Calculated properties

LAK on r2SCAN geometries gives an O atom (bonded to 1 Ga and 2 Zn; 3.73 Å from the defect) at interstitial H (charge +1; as a hydroxyl; nearest metals Zn at 2.3 Å, Ga at 2.4 Å, Zn at 2.6 Å, Zn at 2.8 Å and Ga at 3.1 Å) in amorphous GaZnO_x (Ga/Zn = 2/1) (remark: such values missed their lab check; a learned potential made the glass) a C_Q (e²qQ/h) of ¹⁷O of 4.69 MHz. LAK + Boltzmann transport with a constant mean free path gives LiIr (space group P-6m2) (at the r2SCAN equilibrium geometry) (remark: the same calculation in r2SCAN missed its lab check; so anisotropic that a polycrystal's value can lie far from the mean; numerically unsure, as it hardly conducts in one direction) an initial slope dρ_H/dB of the ordinary Hall resistivity for B ∥ a at 295 K (negative if electron-like) of 1.20 ×10⁻¹⁰ m³/C, a R_H (ordinary, B → 0, B ∥ c, T = 295 K, negative if electron-like) of 1.13 ×10⁻¹⁰ m³/C and an ordinary ⟨R_H⟩ (295 K, B → 0, orientation average) of 1.18 ×10⁻¹⁰ m³/C. r2SCAN+rVV10 gives wurtzite GaN doped with 33.3% Sc on the cation sites, with the dopants aligned in continuous columns along the c axis (unstrained Ga32Sc16N48 supercell) (remark: this method missed its lab check) an ε_xx^∞ (x ⊥ c) of 5.78 and a high-frequency relative permittivity ε_∞ along c of 5.84. transition-state theory on optB88-vdW//r2SCAN+rVV10 (no better than guessing on published processes) gives the initial uptake of bis(cyclopentadienyl)dimethylhafnium after the inhibitor bis(dimethylamino)dimethylsilane (100 Pa; a full layer wherever it stays) on pair of bare Cu(111) and, as its reference, amorphous SiO2 with 4.1 OH/nm² (gas-phase precursor at a pressure of 10 Pa) (remark: r2SCAN+rVV10 missed its lab check on sticking probabilities; first steps on ideal surfaces, not a film's selectivity; one patch of a glass that a learned potential made; the limits are for a further step that takes 1 s or no time; the slab has a lower form; this approach missed its lab check on selectivity; uptake on Cu(111) may be too high; uptake on SiO2 is rough) a lower bound on log10(r_uptake on Cu(111) / r_uptake on SiO2) at 150 °C of 1.3, a lower bound on log10(r_uptake on Cu(111) / r_uptake on SiO2) at 250 °C of 0.9, a lower bound on log10(r_uptake on Cu(111) / r_uptake on SiO2) at 350 °C of 0.9, an upper end of the range of log10(rate on Cu(111) / rate on SiO2) for uptake at 150 °C of 7.0, an upper end of the range of log10(rate on Cu(111) / rate on SiO2) for uptake at 250 °C of 5.8 and an upper end of the range of log10(rate on Cu(111) / rate on SiO2) for uptake at 350 °C of 5.0. r2SCAN+rVV10 gives a shorted MIM capacitor with a wurtzite Al0.67Sc0.33N(0001) dielectric and Pt(111) electrodes (8 cation planes thick, ordered alloy with zigzag chains of the rarer cation, fcc Pt strained to fit the film, abrupt single-domain model, with Si in place of all the outermost cations at its top interface) (remark: not checked against measurements; an electrode reconstructed; such voltages were far off in lab checks, mostly with the wrong sign) a built-in voltage V_bi (top minus bottom electron barrier, D = 0) of 0.18 V. HSE gives Ge on Zn's site in zinc-blende ZnS (space group F-43m) (in its lowest form at each charge) (remark: not checked against measurements) a ΔE^f (q = 0, hydrostatic, ΔV/V_0 = -1.5%) of 102 meV, a ΔE^f (q = 0, hydrostatic, ΔV/V_0 = +1.5%) of -99 meV, a ΔE_form (-2% biaxial strain, (001) plane, q = 0) of 101 meV, a ΔE_form (+2% biaxial strain, (001) plane, q = 0) of -119 meV, a change in defect formation energy at -1% strain under uniaxial stress along [110], charge state 0 of 22 meV and a change in defect formation energy at +1% strain under uniaxial stress along [110], charge state 0 of -36 meV. PBEsol + Landauer transport predicts that an interstitial oxygen impurity at the 104° asymmetrical (2 -3 5)/(-1 0 -1) boundary in NiSi (MnP prototype) (site ranked 111 of 156 by stability with a machine-learned interatomic potential (1 = most stable), 0.79 solute atoms/nm²) (remark: the same calculation in r2SCAN missed its lab check on pure metals' clean boundaries; may depend on the cell's size; may not be converged) has an added area-specific resistance vs. the undoped boundary of 0.2 fΩ m², a specific resistance (resistance × area) of 2.05 fΩ m², a mean reflection coefficient for electrons arriving from the (2 -3 5) grain of 53.6 %, a mean reflection coefficient for electrons arriving from the (-1 0 -1) grain of 57.2 % and a Landauer G/A of 0.2707 ×10¹⁵ S/m². PBEsol on HSE06 geometries predicts that the indium vacancy in IGZO (space group P2/m) (Ga and Zn ordered in rows, charge 0, spin 1/2, on the In site with 6 O at a mean 2.19 Å, about C1 symmetry, nucleus: Ga with 4 O at 1.80 to 1.97 Å, 2.31 Å from the atom with the most spin) (remark: the state is in doubt; the isotropic part lacks core polarization) has a gallium-69 contact hyperfine constant of -15.5 MHz and a ⁶⁹Ga anisotropic hyperfine parameter b (A∥ = a + 2b) of 0.65 MHz. TASK on r2SCAN geometries predicts that SnO2 (P42/mnm) with a substitutional zirconium concentration of 1.7×10²¹ cm⁻³ (6.25% of the tin positions) (periodically doped with neutral impurities, r2SCAN cell parameters from before doping, excluding SOC) (remark: not checked against measurements) has a cell volume times rms matrix element of the dopant potential between conduction states separated by 0.82 Å⁻¹ and lying 1.90 eV from the band edge of 51 eV Å³. transition-state theory on CCSD(T)//PBE0-D3(BJ) with Lindemann falloff gives the gas-phase reaction SiCl2I2 → SiCl2 + I2 (remark: the same calculation in ωB97M-V missed its lab check on main-group rates) a log10 of the first-order rate constant in s⁻¹ at 300 °C under 100 Pa of N2 of -15.5. r2SCAN+rVV10 gives one HF molecule in amorphous SiCN:H dielectric whose H atomic fraction is 39% (represented by Si36N22C28H54) (energetically preferred site in one glass model, centered 1.76 Å from the nearest atom of the unperturbed network, closest approach H–N at 1.41 Å) (remark: not checked against measurements; the glass is a bond-switching model; for the intact gas, which may also react with the glass) a solution energy E_sol (gas-phase reference, negative = bound) of -0.79 eV and a ZPE correction to E_sol of 0.03 eV. ωB97M-V//ωB97X-D3(BJ) predicts that the gas-phase dissociation GeH2Me → GeHMe + H (remark: not checked against measurements) has a dissociation energy at 0 K of 2.30 eV. rev-vdW-DF2//r2SCAN+rVV10 gives the reaction O(surface) + 2 HBr(g) → 2 Br(surface) + H2O(g) on (-111) surface of monoclinic HfO2, bare at first, after ligand exchange of 0.8 O per nm² at a ratio of 2 Br per O (surface area of 1.31 nm² per cell) (remark: not checked against measurements) a ΔE_r averaged over coverage from 0 to this value of -2.11 eV. r²SCAN predicts that SnO2:Nb (P42/mnm, 3.12% of Sn sites, [Nb] = 8.6×10²⁰ cm⁻³) (periodically doped with neutral impurities, r2SCAN cell parameters from before doping, excluding SOC) (remark: not checked against measurements; its carriers are neither clearly free nor bound) has a percentage contribution of niobium to the conduction band minimum (CBM) of 0.7 % and a spin splitting at the bottom of the conduction band (E_minority − E_majority) of 0.008 eV. HSE06 on r2SCAN geometries gives an In atom (bonded to 5 O; to 6 O without the defect; 2.60 Å from the defect) at an O vacancy holding one H (charge -1; as H on metal; the missing O was bonded to 3 In and 1 Zn; nearest metals Ga at 1.6 Å, In at 1.7 Å, In at 2.4 Å, Zn at 3.0 Å and In at 3.6 Å) in non-crystalline In–Ga–Zn oxide with [In]:[Ga]:[Zn] = 2:1:1 (remark: such values missed their lab check, which had only other elements; a learned potential made the glass; metals trap two of the electrons, and in HSE06 such forms are almost never as stable as charge +1; the sign means little, as η is near 1) a quadrupole coupling constant C_Q of ¹¹⁵In of -203 MHz. DLPNO-CCSD(T)/CBS//B3LYP-D4 plus ωB97M-V/SMD solvation gives Si–O bond scission in aqueous SiF3-OSiH3, a molecular model of SiO2, by H2O with the aid of HF (microsolvated by 3 extra waters, 1 mol/L etchant, associative route) (remark: this method missed its lab check; in ωB97M-V/SMD it lies below a neighboring minimum, so is no barrier from that side) a Gibbs free energy of TS3 (2 H transfers) relative to the separated reactants at 25 °C of 48.4 kJ mol⁻¹. ωB97M-V//ωB97X-D3(BJ) predicts that Cl loss from GaHFCl⁺ to give GaHF⁺ in the gas phase (remark: not checked against measurements) has a dissociation energy at 0 K of 0.79 eV. r²SCAN gives a Ga atom (bonded to 5 O; to 4 O without the defect; 2.53 Å from the defect) at interstitial H (charge -1; as a hydroxyl; nearest metals Ga at 2.4 Å, Ga at 2.5 Å, Ga at 2.5 Å, Ga at 2.6 Å and Ga at 2.7 Å) in amorphous Ga2O3 (remark: not checked against measurements; a learned potential made the glass; metals trap two of the electrons, and in HSE06 such forms are almost never as stable as charge +1; includes a lasting rearrangement of the glass; without the cell's charged background, about 0.2 eV higher per unit of positive charge; with the core hole its sign may differ) an initial-state contribution to the Ga 1s binding energy shift from the average over Ga atoms in the defect-free film of 0.04 eV and a defect-induced initial-state shift in the Ga 1s binding energy of the same atom of -0.47 eV. r²SCAN gives an O atom (bonded to 3 In and 1 Zn; 2.59 Å from the defect) at an O vacancy holding one H (charge +1; as H on metal; the missing O was bonded to 3 In; nearest metals In at 2.0 Å, In at 2.3 Å, In at 2.5 Å, Zn at 3.6 Å and In at 3.7 Å) in non-crystalline In–Ga–Zn oxide with [In]:[Ga]:[Zn] = 3:1:2 (remark: such values missed their lab check; a learned potential made the glass) a C_Q (e²qQ/h) of ¹⁷O of -2.36 MHz and an EFG asymmetry parameter η of 0.77. r2SCAN-D4//ωB97X-D3(BJ) gives the gas-phase dissociative ionization e⁻ + ZnHPh → ZnPh + H⁺ + 2 e⁻ (remark: not checked against measurements) a reaction threshold energy from thermochemistry at 0 K of 16.89 eV. rev-vdW-DF2 gives the reaction Ru(cymene)* + O* → Ru(cyclo[C(C(CH3)2)CHCHC(CH3)CHCH])* + OH* on Ru(10-11) (cymene: p-cymene) (remark: the barrier may be too low, as DFT didn't follow the whole path) a d_TS(C-H), breaking bond of 1.55 angstrom, a r(H···O) of the newly forming bond in the transition structure of 1.08 angstrom, an imaginary frequency of the transition state (magnitude, rigid slab) of 364 cm^-1, a Bader charge on the adsorbate in the transition state (net) of -0.38 e and a ZPE difference between transition state and initial state of -0.12 eV. optB88-vdW//PBE0-D3(BJ) gives the gas-phase reaction AlH(CH3)2 → AlH(CH3) + CH3 (remark: not checked against measurements) a Δ_rH(298 K) of 326.2 kJ mol⁻¹. PBEsol on r2SCAN+rVV10 geometries predicts that the anatase phase of TiO2 (epitaxial (112) film at +1% misfit strain, C2/c symmetry, axes referred to the undistorted anatase cell, a ≤ b) (remark: this method missed its lab check) has an ε_∞,aa of 6.88, an electronic dielectric constant ε_∞ along b of 6.88 and an ε_∞ (E ∥ c) of 6.31. a mean-field microkinetic model on r2SCAN+rVV10//rev-vdW-DF2 (worse than guessing on published processes) predicts that thermal ALD of Mo on Mo(110) using bis(ethylbenzene)molybdenum followed by CH3CH(CH3)OH (doses: 10 Pa for 2 s then 100 Pa for 10 s, with 5 s purges, PhEt: ethylbenzene) (remark: this model missed its lab check; the model has no sink for the precursor's carbon, so any that stays limits growth; no growth of Mo, with solid C favoured; that may be false, as this functional puts deposition too far uphill) has a net Mo atom uptake per ALD cycle at 200 °C of 0.00 atoms/nm², a net Mo atom uptake per ALD cycle at 300 °C of 0.00 atoms/nm² and a net Mo atom uptake per ALD cycle at 400 °C of 0.00 atoms/nm².